According to HSE, TaCr₂C₂N [Amm2] has a volume of 9.0 Å³ per atom.

According to HSE, Mg₂Cd₂Te₃S [Pm] has a mean electron effective mass of 0.16 electron masses.

According to SCAN, ZrSn₃SSe₇ [P3m1] has a hole mass (harmonic mean over directions) of 0.315 m_e.

At the r2SCAN+D3(BJ) level, ZrSe3 [P21/m] (+1.5% biaxial strain in the (001) plane) shows an energy relative to the unstrained cell of 4.103 meV/atom and a mean in-plane stress, positive in tension of 1.784 GPa.

At the r²SCAN level, Na₂HgCl₄ (disodium tetrachloromercurate) [Cmmm] shows a mean electronic relative permittivity of 2.888 and a long-wavelength refractive index (mean over directions) of 1.699.

According to r²SCAN, Na₂H₂ClF₃ [Pm] (under biaxial strain of +1.5% in the (001) plane) has an energy relative to the unstrained cell of 0.823 meV/atom and a mean in-plane stress, positive in tension of 0.610 GPa.

According to PET-OMat-S (machine-learned potential), Ta₃RhPt₂ [P4/mmm] has a lowest optical phonon at the zone centre (negative if imaginary) of 68.42 cm⁻¹.

At the GGA-PBEsol level, Nb₂AsP [Pmc2₁] shows a shear modulus (Hill average) of 90.37 GPa, a Young's modulus (Hill average) of 228.2 GPa, a Poisson's ratio (Hill average) of 0.263, a longitudinal speed of sound in a polycrystal of 6.216 km/s, a transverse speed of sound in a polycrystal of 3.526 km/s and an elastic Debye temperature of 457.0 K.

According to r²SCAN, ZrGaCd₂ [I4/mmm] (at the lattice parameters of ZrGaTl₂) has a density of states within about 0.2 eV of the Fermi level of 0.844 states/eV per atom and a mean Fermi velocity of 4.212 10⁵ m/s.

According to PET-MAD-S 1.6 (machine-learned potential), LaAgCuAl₃ [P6̄m2] has an elastic constant C44 of 49.67 GPa, a Poisson's ratio (Hill average) of 0.282, a longitudinal speed of sound in a polycrystal of 4.970 km/s, a transverse speed of sound in a polycrystal of 2.740 km/s and an elastic Debye temperature of 342.2 K.

According to r2SCAN+D3(BJ), CaLaAsS [R3m] has a mean electron effective mass of 0.34 electron masses.

At the TM level, YRhTe [F4̄3m] (under biaxial strain of -2.4% in the (111) plane) shows a computed smallest direct gap of 0.529 eV.

At the HSE level, Zn₄TaNbN₆ [Cm] shows a computed band gap of 3.40 eV.

At the TASK level, Sc3InAl2N6 [P3m1] shows a mean electron effective mass of 0.50 electron masses.

At the PBEsol+D3 level, Na₄AuHCl₂ [P2/m] shows a mean electron effective mass of 0.27 electron masses.

According to r²SCAN, RbTcF₆ [Fm3̄m] (under biaxial strain of +1% in the (110) plane) has a volume of 25.8 Å³ per atom.

According to GGA-PBEsol, CsLi₂LaI₆ [R3] has a mean electronic relative permittivity of 4.129, a long-wavelength refractive index (mean over directions) of 2.032 and a birefringence (extraordinary less ordinary index) of -0.024.

According to r²SCAN, Hg3S2Te [I-4m2] has a volume of 29.1 Å³ per atom.

At the HSE level, Mg₃Zn₅O₈ [P3m1] shows a computed band gap of 3.09 eV.

According to GGA-PBEsol, cuprite red copper oxide (+2.25% uniaxial strain parallel to [111]) has an energy relative to the unstrained cell of 0.214 meV/atom and a uniaxial stress, positive in tension of 0.234 GPa.

At the r²SCAN level, Sc₂PtAg [P4/mmm] shows a density of 8.709 g/cm³, a mean distance to the nearest neighbour of 2.874 Å, a lattice constant a of 3.347 Å, a lattice constant c of 6.685 Å and a mean distance from the Pt site to its 8 nearest neighbours of 2.850 Å.

At the MACE-MPA-0 (machine-learned potential) level, Ti₂CrMn₂Fe [C2/m] shows a shear modulus (Hill average) of 63.69 GPa, a Young's modulus (Hill average) of 170.6 GPa, a Poisson's ratio (Hill average) of 0.339, a longitudinal speed of sound in a polycrystal of 6.263 km/s, a transverse speed of sound in a polycrystal of 3.092 km/s and an elastic Debye temperature of 439.3 K.

According to GGA-PBEsol, BeZn₃S₄ [P4̄m2] has a hole mass (harmonic mean over directions) of 0.412 m_e, a shear modulus (Hill average) of 39.77 GPa, a Young's modulus (Hill average) of 102.9 GPa, an elastic constant C11 of 143.4 GPa and an elastic constant C12 of 37.40 GPa.

At the PET-MAD-S 1.6 (machine-learned potential) level, SrLaS₂F [P4/nmm] (remark: doubtful: the cell is unstable against strain in DFT) shows a bulk modulus of 56 GPa.

At the PET-OMat-S (machine-learned potential) level, La₂Ag₂SiSn [P3m1] shows a bulk modulus of 64 GPa.

According to HSE, AgLaO2 [R-3m] has a volume of 19.4 Å³ per atom.

At the HSE level, Y3PtZn2 [P4/mmm] shows an elastic constant C33 of 108.7 GPa, an elastic constant C44 of 45.77 GPa, a Poisson's ratio (Hill average) of 0.280, a longitudinal speed of sound in a polycrystal of 4.166 km/s, a transverse speed of sound in a polycrystal of 2.303 km/s and an elastic Debye temperature of 271.3 K.

At the GGA-PBEsol level, MgHgCd2Te4 [Cm] shows a bulk modulus of 40 GPa.

According to HSE, Ca₂SeH₂ [I4/mmm] (at the lattice parameters of Sr₂SeH₂) has a computed smallest direct gap of 2.906 eV.

According to PET-OMat-S (machine-learned potential), Nb₄GeSn₃ [P4̄3m] has a volume of 29.9 Å³ per atom.

According to GGA-PBEsol, Hf₂InN [P6₃/mmc] has a density of states within about 0.2 eV of the Fermi level of 0.354 states/eV per atom, a shear modulus (Hill average) of 96.69 GPa, a Young's modulus (Hill average) of 240.8 GPa, an elastic constant C11 of 286.6 GPa, an elastic constant C12 of 80.65 GPa and an elastic constant C13 of 106.6 GPa.

At the GGA-PBEsol level, CdInPSe [R3m] shows a bulk modulus of 60 GPa.